Computed values

[DD-PBE0 on r2SCAN geometries] Y interstitial in a-Al₂O₃, Fermi level at mid-gap (remark: not checked against measurements; a learned potential made the glass): stable charge state q = 3 e
[rev-vdW-DF2//r2SCAN+rVV10] a-Si₃N₄ surface at coverages of 4.3 nm⁻² for NH₂ and 4.3 nm⁻² for NH, etch step (*N)2(*NH)Si(NH2) + H2O(g) → (*N)(*NH)Si(NH2)(OH) + *NH (H2O breaking the Si-N back bond (to *N)), at the Si that starts bonded to N at 1.71, N at 1.71, N at 1.81 and N at 1.85 Å, whose 1.85 Å bond breaks, 1.16 nm² cell (remark: not checked against measurements; its edge-sharing tetrahedra may be unusually reactive; one patch of a glass that a learned potential made; one site of one small amorphous model; the surface is metastable, as it has a lower form): ΔE (separated reactants → product) = -1.71 eV
[HSE06 (partly with r2SCAN force constants) + T-matrix and Boltzmann transport] diamond-cubic Ge, substitutional Mg atom (MgGe), charge -2, no free-carrier scattering, 1e20 defects/cm³ (remark: the same calculation in r2SCAN missed its lab check on dopants that give free carriers): mean inverse phonon lifetime at 0.5 THz from defect-induced force-constant changes alone = 0.086 ns⁻¹, mean inverse phonon lifetime at 1 THz from defect-induced force-constant changes alone = 1.8 ns⁻¹, mean inverse phonon lifetime at 1.5 THz from defect-induced force-constant changes alone = 23 ns⁻¹, mean inverse phonon lifetime at 2 THz from defect-induced force-constant changes alone = 170 ns⁻¹, mean inverse phonon lifetime at 3 THz from defect-induced force-constant changes alone = 68 ns⁻¹, mean inverse phonon lifetime at 4 THz from defect-induced force-constant changes alone = 14 ns⁻¹
[B2GP-PLYP-D3(BJ)//ωB97X-D3(BJ)] gas-phase dissociative ionization e⁻ + nBu → C2H5⁺ + C2H4 + 2 e⁻, parent molecule: butyl radical (remark: not checked against measurements): thermodynamic threshold energy at 0 K = 8.99 eV
[RPBE ΔSCF on r2SCAN+rVV10 geometries] W(110) (clean surface), surface W atom (bonded to 10 W, and to Al of the adsorbate; level with the adsorbate-free surface's top heavy atom; W-W 2.69 to 3.19 Å, W-adsorbate Al 3.19 Å) beside the adsorbed product of the step AlMe3 → AlMe2* + Me*, coverage 0.88 per nm² (remark: its lab check passed, but had no case like this; the product may have lower forms): tungsten 4f7/2 electron binding energy below the Fermi level after calibration against a single experimental peak = 31.24 eV, EB(W 4f7/2) − EB(substrate W 4f7/2) = -0.15 eV
[r2SCAN ΔSCF on r2SCAN+rVV10 geometries] bare α-Al2O3(0001), N atom (bonded to 2 C and Si, and to Al of the surface; one of 2 alike) of intact adsorbed SiMe2(NMe2)2, coverage 0.73 per nm² (remark: not checked against measurements; at best metastable, as a reacted form is lower): ΔBE(N 1s) relative to N bonded to 2 C and 1 Si in Me2Si(NMe2)2(g) = 1.63 eV, initial-state N 1s binding-energy shift vs. N bound to 2 C and Si in gas-phase bis(dimethylamino)dimethylsilane = 2.69 eV, final-state screening contribution to the N 1s core-level shift vs N bound to 2 C and one Si in gaseous bis(dimethylamino)dimethylsilane = -1.06 eV
[r2SCAN+rVV10] Zr₂Al₂O₇ (amorphous), reaction Al-O + NH3 → Al-NH2 + H-O of one molecule with one Al-O bond, at one 1.85 Å bond picked for a low transition state, with the attacked Al bonded to 5 O, and the leaving O to 1 Al and 3 Zr at angles of 91°, 101° and 110° to the bond, with the molecule beside it, before it reacts (remark: a learned potential made the glass): Al···O separation of the attacked centre and the leaving atom = 1.87 Å, distance from the molecule-derived N to the attacked Al site = 2.08 Å, N(molecule)–H(transferred) distance = 1.03 Å, distance d(O–H) between the leaving and transferred atoms = 2.36 Å
[HSE06 ΔSCF on r2SCAN geometries] amorphous mixed oxide of indium, gallium and zinc in the atomic proportions 2:2:1, In atom (with a share of the trapped electrons; neighbours O at 2.11, 2.17 and 2.19 Å; nearest metal In at 2.91 Å; 3.69 Å from the defect) at interstitial H (charge -1; as a hydroxyl; nearest metals Zn at 2.5 Å, Ga at 2.5 Å, In at 2.8 Å, Zn at 2.8 Å and In at 3.0 Å) (remark: not checked against measurements; a learned potential made the glass; metals trap two of the electrons, and in HSE06 such forms are almost never as stable as charge +1; without the cell's charged background, about 0.2 eV higher per unit of positive charge): In 3d core-level shift (CLS) from the mean In binding energy in the pristine film = -0.19 eV
[r2SCAN+rVV10] Ta₃N₅ (amorphous), reaction Ta-N + HF → Ta-F + H-N of one molecule with one Ta-N bond, at one 2.08 Å bond picked for a low transition state, with the attacked Ta bonded to 6 N, and the leaving N to 3 Ta at angles of 90° and 100° to the bond, before the molecule comes (remark: a learned potential made the glass): Bader charge on Ta at the site of attack = 2.56 e, net Bader charge on the departing N = -1.49 e
[PBEsol] lanthanum-doped tetragonal Hf₀.₇₅Zr₀.₂₅O₂ (space group P42/nmc) with La on 12.5% of its cation sites and compensating vacancies on 3.12% of its O sites, stress-free, one quasi-random Hf21Zr7La4O62 cell (remark: not checked against measurements; the tetragonal cell is distorted, and is tetragonal only on average; nearer to cubic than to tetragonal): calculated band gap Eg (counting any defect levels) = 4.00 eV
[transition-state theory with Eckart tunneling on CCSD(T)//ωB97X-D3(BJ)] homogeneous gas-phase protolytic reaction between Ga(CH₃)₃ and HI producing Ga(CH₃)₂I and CH₄ (remark: the same calculation in ωB97M-V missed its lab check on rates; its basis overbinds saddles with such heavy atoms, so the barrier is probably too low): log10 k at 100 °C (high-pressure limit, k in cm³ molecule⁻¹ s⁻¹) = -15.8, log10 k at 200 °C (high-pressure limit, k in cm³ molecule⁻¹ s⁻¹) = -15.2, log10 k at 300 °C (high-pressure limit, k in cm³ molecule⁻¹ s⁻¹) = -14.8, log10 k at 400 °C (high-pressure limit, k in cm³ molecule⁻¹ s⁻¹) = -14.4
[r2SCAN] HfN (space group Fm3̄m, cubic), vacancy-mediated Ru diffusion, on Hf's site, paired with a vacancy of Hf: net Bader charge of the Ru atom in the transition state = -0.20 e, transition-state ruthenium magnetic moment = 0.0 μ_B, transition-state relaxation volume = 5.6 Å3, closest Ru-N contact in the saddle-point configuration = 2.00 Å, closest Ru-Hf contact in the saddle-point configuration = 2.57 Å
[LAK on r2SCAN geometries] amorphous mixed oxide of indium, gallium and zinc in the atomic proportions 1:1:4, In atom (neighbours O at 2.07, 2.12, 2.14, 2.16 and 2.26 Å; nearest metal Zn at 2.99 Å; 2.5 Å from the defect) at an O vacancy holding two H (charge +1; as two H on metals; the missing O was bonded to 2 In and 2 Zn; nearest metals Zn at 2.0 Å, In at 2.0 Å, Zn at 2.2 Å, In at 2.9 Å and Ga at 3.0 Å) (remark: a learned potential made the glass; the structure isn't a minimum in HSE06; this form is never the stable one in HSE06): spin-up minus spin-down s-electron count in the atomic PAW sphere = -0.003 electrons, p spin population ρp inside the atom's PAW sphere = -0.004 electrons, d-orbital spin population in the atom's PAW sphere = 0.001 electrons
[HSE06 on r2SCAN+rVV10 geometries] layered hexagonal (held flat) AlN with Lu on 8.33% of the cation sites, stress-free, one quasi-random Al44Lu4N48 cell (remark: not checked against measurements): VBM relative to wurtzite, aligned at the anions = 1.18 eV, conduction band minimum relative to that of the wurtzite phase, anion-aligned = 0.22 eV
[ωB97X-D3(BJ)] gaseous AlHMe2, name: hydridodimethylaluminium (DMAH): zero-point vibrational energy (ZPVE) = 2.106 eV
[r2SCAN] Al interstitial in a-Ru₅₀Ti₅₀, relaxed from the largest voids, mean over sites (remark: not checked against measurements; a learned potential made the glass; the glass settled further at some sites): E_sol (ref. bulk Al) = -1.13 eV